DFT results

pristine Cu(111), surface Cu atom (bonded to 9 Cu, and to N of the adsorbate; 0.3 Å above the adsorbate-free surface's top heavy atom; one of 2 alike) beside intact adsorbed Zr(NMe2)4, θ = 0.67 nm⁻² by PBEsol ΔSCF on r²SCAN+rVV10 geometries (remark: its lab check passed, but had no case like this) => E_B(Cu 2p3/2) (E_F = 0, calibrated to one experimental line) 932.60 eV, Cu 2p3/2 CLS relative to the substrate component -0.21 eV